{"formula": "SnTi3Se8", "sg": "P-4", "xc": "DFT (PBEsol)", "conduction-band effective mass [mₑ]": 1.06}
{"formula": "Sn2SiGeO8", "sg": "Cmmm", "xc": "DFT-LDA", "conduction-band effective mass [mₑ]": 0.22}
{"formula": "Ga8Te3Se3S2", "sg": "Pm", "case": "shear strain of +6.75% between the [100] and [010] directions", "xc": "PBE+D3(BJ)", "conduction-band effective mass [mₑ]": 0.13}
{"formula": "LaCuSTe", "sg": "P2_1/c", "xc": "DFT (PBEsol)", "conduction-band effective mass [mₑ]": 0.26}
{"formula": "Sc2InGaO6", "sg": "P-3m1", "xc": "DFT (PBE)", "conduction-band effective mass [mₑ]": 0.29}
{"formula": "MgAl2HfO6", "sg": "P4/mmm", "xc": "rev-vdW-DF2", "conduction-band effective mass [mₑ]": 0.36}
{"formula": "ZnSnO3", "sg": "R32", "xc": "DFT (PBEsol)", "conduction-band effective mass [mₑ]": 0.18}
{"formula": "ordered Mg0.5Zn0.5O", "sg": "R-3m", "case": "-1% (0001) biaxial strain", "xc": "mBJ", "conduction-band effective mass [mₑ]": 0.39}
{"formula": "TaNb2AsO10", "sg": "P-4", "xc": "DFT (PBE)", "conduction-band effective mass [mₑ]": 0.59}
{"formula": "Mg3Zn3S4Se2", "sg": "Cm", "xc": "WC", "remark": "doubtful: it relaxed to a cell whose proportions differ from the given one's by over 8%", "conduction-band effective mass [mₑ]": 0.29}
{"formula": "ordered Hf0.5Zr0.5O2", "sg": "Pc", "case": "ε_[001] = +2.25%, uniaxial", "xc": "optB88-vdW", "conduction-band effective mass [mₑ]": 1.74}
{"formula": "ScIn3Ga2N6", "sg": "Cm", "xc": "DFT-LDA", "conduction-band effective mass [mₑ]": 0.13}
{"formula": "Mn2MgF6", "sg": "P-3m1", "xc": "DFT (PBE)", "remark": "not the ground state", "conduction-band effective mass [mₑ]": 0.48}
{"formula": "pyrite-type SnO2", "sg": "Pa-3", "case": "at 8 GPa", "experiment": "SnO2 (P42/mnm) at ambient pressure: electron mass 0.3 m_e (density-of-states)", "xc": "PBEsol+D3", "conduction-band effective mass [mₑ]": 0.12}
{"formula": "NaO", "sg": "Immm", "case": "-2.4% (010) biaxial strain", "xc": "DFT (PBE)", "conduction-band effective mass [mₑ]": 0.77}
{"formula": "ScTaO4", "sg": "Cmc2_1", "xc": "PW91", "conduction-band effective mass [mₑ]": 2.10}
{"formula": "MgZn3Se4", "sg": "Cm", "xc": "PBE+D3(BJ)", "conduction-band effective mass [mₑ]": 0.11}
{"formula": "CdZn3Te4", "sg": "Cm", "case": "-2.25% biaxial strain in the (001) plane, other dimensions held", "xc": "RPBE", "conduction-band effective mass [mₑ]": 0.08}
{"formula": "Li4ZrTiSi2O10", "sg": "P4mm", "case": "+2.4% (001) biaxial strain", "xc": "LAK", "conduction-band effective mass [mₑ]": 2.72}
{"formula": "ordered Mg0.75Cd0.25F2", "sg": "Cmmm", "case": "ε_[100] = +4.5%, uniaxial", "xc": "DFT (PBEsol)", "conduction-band effective mass [mₑ]": 0.56}
{"formula": "Ca2SiO4", "sg": "P2_1/c", "case": "-4.5% uniaxial deformation along [100], cell otherwise fixed", "xc": "DFT (PBEsol)", "conduction-band effective mass [mₑ]": 0.48}
{"formula": "CsRbZrCl6", "sg": "F-43m", "case": "ε_[110] = +1.6%, uniaxial", "xc": "DFT (PBE)", "remark": "doubtful", "conduction-band effective mass [mₑ]": 2.53}
{"formula": "WSe3", "sg": "P4/ncc", "xc": "DFT (PBEsol)", "conduction-band effective mass [mₑ]": 0.32}
{"formula": "In2Ga2SeTe3", "sg": "Fmm2", "case": "+3% biaxial strain in the (100) plane", "xc": "r2SCAN+rVV10", "conduction-band effective mass [mₑ]": 0.21}
{"formula": "Cd3MgSe3Te", "sg": "P3m1", "case": "ε_[11-20] = +1%, uniaxial", "xc": "DFT (PBEsol)", "conduction-band effective mass [mₑ]": 0.08}
{"formula": "Cs4RhCuC4", "sg": "P-3m1", "case": "+3% biaxial strain in the (11-20) plane", "xc": "vdW-DF", "remark": "doubtful", "conduction-band effective mass [mₑ]": 0.59}
{"formula": "K3InCl6", "sg": "Fm-3m", "case": "at 4.5 GPa", "xc": "DFT (PBEsol)", "conduction-band effective mass [mₑ]": 0.44}
{"formula": "ordered Ga0.5Al0.5N", "sg": "P3m1", "xc": "DFT (PBE)", "conduction-band effective mass [mₑ]": 0.23}
{"formula": "GeScSb3S7", "sg": "P3m1", "xc": "optB86b-vdW", "conduction-band effective mass [mₑ]": 0.26}
{"formula": "BiSbSTe2", "sg": "R3m", "xc": "PBE+D3(BJ)", "conduction-band effective mass [mₑ]": 0.23}
{"formula": "CdCl2-type NiCl2", "xc": "LDA (VWN)+U", "remark": "doubtful", "conduction-band effective mass [mₑ]": 1.85}
{"formula": "Cd2Mg6S5Se3", "sg": "P3m1", "case": "+1.5% biaxial strain in the (0001) plane", "xc": "PBE+D3(BJ)", "conduction-band effective mass [mₑ]": 0.21}